First-principles data

With r2SCAN, we obtain for Cu on Si's site near the interface of SiO2 on Si(001) (3.6 Å into the Si from interface 1) (remark: one site in one model) a 0/-1 trap level above the silicon valence band edge of 0.14 eV.
Calculations on interstitial hydrogen near the interface between Si<sub>4</sub>O<sub>5</sub>N<sub>2</sub> and Si(001) (1.3 Å into the Si from interface 1, bonded to 1 N at charge +1, bonded to 1 Si at charge -1) with TASK (remark: one site in one model; a metastable level in HSE06; its rebonding leaves an atom further out short of a bond; the same calculation in HSE06 missed its lab check) yield a 0/-1 trap level above the silicon valence band edge of 0.29 eV.
Calculations on interstitial hydrogen near the interface between Si<sub>2</sub>N<sub>2</sub>O and Si(001) (0.5 Å into the Si from interface 1, bonded to 1 Si at charge +1, bonded to 1 Si at charge -1) with TASK (remark: one site in one model; includes a wider rearrangement of the stack; not converged with the cell's size; the same calculation in HSE06 missed its lab check) yield a +1/-1 trap level above the silicon valence band edge of 0.43 eV.
Calculations on a vacancy on the Si site near the interface of the HfO<sub>2</sub>/SiO<sub>2</sub> layers on Si(001) (4.4 Å into the Si from interface 1, the upper (001) face of Si against SiO2, at a site bonded to 4 Si) with TASK (remark: one site in one model; a nearby site is lower; a lower state of another sort isn't counted; the defect moves or rebonds away from this site; the same calculation in HSE06 missed its lab check) yield a -1/-2 trap level above the silicon valence band edge of 0.86 eV.
With HISS, we obtain for interstitial H near the interface of HfO2 on Si(001) (0.6 Å into the amorphous HfO2 from interface 2, the lower (001) face of Si against HfO2, bonded to 1 O at charge +1, bonded to 1 Si at charge -1) (remark: one site in one model; one charge is only metastable; the same calculation in HSE06 missed its lab check) a +1/0 trap level above the silicon valence band edge of 1.95 eV.
With r2SCAN, we obtain for a near-interface Si vacancy bearing 3 H atoms in the Si<sub>3</sub>N<sub>4</sub>/Si(001) stack (1.2 Å into the Si from interface 1) (remark: one site in one model; a nearby site is lower; a lower state of another sort isn't counted; includes a wider rearrangement of the stack; its depth differs with its charge; the same calculation in HSE06 missed its lab check) a +1/0 trap level above the silicon valence band edge of 0.05 eV.
With HSE06, we obtain for interstitial H near the interface of Al2O3 on Si(001) (0.8 Å into the amorphous Al2O3 from interface 2, the lower (001) face of Si against Al2O3, bonded to 1 O at charge +1, bonded to 1 Si at charge -1) (remark: one site in one model; one charge is only metastable; the defect moves or rebonds away from this site; its depth differs with its charge; this method missed its lab check) a 0/-1 trap level above the silicon valence band edge of -0.83 eV, an E<sub>C</sub> − E<sub>t</sub> (0/-1, Si) of 1.96 eV, a thermodynamic charge-state transition energy (0/-1) measured from the valence band top of amorphous Al<sub>2</sub>O<sub>3</sub> of 2.53 eV and a depth of the (0/-1) defect level below the conduction band edge of amorphous Al<sub>2</sub>O<sub>3</sub> of 2.91 eV.
With TASK, we obtain for interstitial H near the interface of ZrO2/SiO2 on Si(001) (2.7 Å into the amorphous SiO2 from interface 3, the second interface of SiO2 with ZrO2, bonded to 1 O at charge +1, bonded to 1 Si at charge -1) (remark: one site in one model; not converged with the cell's size; the same calculation in HSE06 missed its lab check) a +1/-1 trap level above the silicon valence band edge of 0.08 eV.